DFT results

Within r²SCAN, the (10-1) facet of monoclinic Cs2RbCo(CN)6 in P21/c (terminated by N (out of CN2) over CN (out of CN2) and N, from the bulk band edges) is found to have an ionization potential of 7.59 eV.

Within r2SCAN+rVV10, the (1-10) facet of triclinic BaCu2SnSeS3 in P1 (terminated by Cu over SeS, from the bulk band edges) is found to have an ionization potential of 5.22 eV.

The (100) facet of monoclinic Co2(OH)3Cl (cobalt hydroxychloride) in C2/m (terminated by O2H2 over 2 Co, from the bulk band edges) was studied in HSE, where its ionization potential equals 6.26 eV.

The (001) facet of monoclinic CsVO2(SeO3) in P21 (terminated by O over Se and O, from the bulk band edges) was studied in r²SCAN, where its ionization potential equals 7.44 eV.

The (001) facet of monoclinic InTa3O9 in P21/m (terminated by 2 O over In, from the bulk band edges) was studied in r²SCAN, where its ionization potential equals 7.60 eV.

The (032) surface of CuSnF6 in P-1 (ending in 3 F over CuSn, from the bulk band edges) was studied in HSE, where its ionization potential equals 10.31 eV.

Within HSE, the (101) facet of orthorhombic BaSO4 (barium sulfate) in Pnma (terminated by Ba over 2 O, from the bulk band edges) is found to have an ionization potential of 6.66 eV.

The (11-20) surface of Ge3(PO4)F3 in R3 (ending in F over Ge, from the bulk band edges) was studied in r²SCAN, where its ionization potential equals 7.58 eV.

Within HSE, the (21-30) facet of hexagonal lanthanum bromide (terminated by 2 Br over Br and La, from the bulk band edges) is found to have an ionization potential of 7.89 eV.

The (001) facet of monoclinic RbCr3S5 in C2/m (terminated by half a layer of Cr over S, from the bulk band edges) was studied in HSE, where its ionization potential equals 4.79 eV.

Within HSE, the (01-12) surface of Ba3Sc4O9 in R-3m (ending in O over Ba, from the bulk band edges) is found to have an ionization potential of 5.08 eV.

The (100) surface of Sr2NF in Fd-3m (ending in Sr over NF, from the bulk band edges) was studied in HSE, where its ionization potential equals 2.97 eV.

Within r²SCAN, the (100) facet of monoclinic CaTi2F10 in C2 (terminated by 2 F over CaTi2F6, from the bulk band edges) is found to have an ionization potential of 10.41 eV.

Within HSE, the (102) facet of tetragonal BiCuOSe (bismuth copper oxyselenide) in P4/nmm (terminated by CuO over Se, from the bulk band edges) is found to have an ionization potential of 4.95 eV.

The (10-12) facet of trigonal NiMnSe2 in P-3m1 (terminated by Se over NiMn, from the bulk band edges) was studied in HSE, where its ionization potential equals 5.20 eV.

Within HSE, the (001) facet of tetragonal RuGa3 in P42/mnm (terminated by Ga over Ga, from the bulk band edges) is found to have an ionization potential of 4.26 eV.

The (010) facet of orthorhombic CsErSiS4 in P212121 (terminated by half a layer of S over S, from the bulk band edges) was studied in r2SCAN+rVV10 (remark: 4f levels left out), where its ionization potential equals 6.18 eV.

The (102) facet of Aurivillius-phase barium bismuth niobate (terminated by NbO3 over Bi, from the bulk band edges) was studied in r²SCAN, where its ionization potential equals 4.65 eV.

Within r2SCAN+U, the (101) facet of orthorhombic Ba2CoO4 in Pnma (terminated by 2 O over Ba, from the bulk band edges) is found to have an ionization potential of 4.73 eV.

The (102) facet of L-antimony(III) oxyfluoride (terminated by half a layer of Sb over F (out of OF), O and Sb, from the bulk band edges) was studied in r2SCAN+rVV10, where its ionization potential equals 5.36 eV.

Within HSE, the (10-11) facet of trigonal CaIr2P2 in P3221 (terminated by Ir over P, from the bulk band edges) is found to have an ionization potential of 4.67 eV.

The (102) facet of monoclinic LiCaGaN2 in P21/c (terminated by LiGa over N, from the bulk band edges) was studied in r²SCAN, where its ionization potential equals 3.42 eV.

Within HSE, the (110) facet of monoclinic AgAl(SO4)2 in C2/m (terminated by half a layer of O over S, half a layer of O and 2 O, from the bulk band edges) is found to have an ionization potential of 10.19 eV.

Within HSE, the (10-13) facet of trigonal ZnSbAsO6 in P-31c (terminated by half a layer of O over O, As, O, Zn, O, As, O, 2 O and SbO2, from the bulk band edges) is found to have an ionization potential of 9.56 eV.

The (001) facet of tetragonal ZnGaAlTe4 in I-4 (terminated by half a layer of Ga over 2 Te, from the bulk band edges) was studied in HSE, where its ionization potential equals 5.40 eV.

The (10-1) facet of monoclinic Ca2AlTaO6 in P21/c (terminated by half a layer of O over half a layer of O, O, Ca2AlTa, O and 2 O, from the bulk band edges) was studied in r²SCAN, where its ionization potential equals 7.13 eV.

The (11-1) facet of monoclinic RbSbO2 in C2/c (terminated by O over Sb, from the bulk band edges) was studied in r²SCAN, where its ionization potential equals 5.13 eV.

Within HSE, the (110) facet of monoclinic LaMoO4 in C2/c (terminated by La over O, from the bulk band edges) is found to have an ionization potential of 3.08 eV.

The (310) surface of Pb4ZrTi3O12 in I4mm (ending in half a plane of O over Pb, from the bulk band edges) was studied in HSE, where its ionization potential equals 5.86 eV.

The (0001) facet of rhombohedral NiSb3(PO4)6 in R3 (terminated by Ni over 3 O, from the bulk band edges) was studied in r2SCAN+U, where its ionization potential equals 8.22 eV.

Within HSE, the (001) facet of monoclinic CaMn2Bi2 in P21/m (terminated by Bi over Mn, from the bulk band edges) is found to have an ionization potential of 4.53 eV.

Within r2SCAN+U, the (11-22) facet of trigonal CsFe3(SeO3)2F6 in P-3m1 (terminated by O over half a layer of F, O, half a layer of Se, Fe, half a layer of F, F, O, O, CsFe and O, from the bulk band edges) is found to have an ionization potential of 7.76 eV.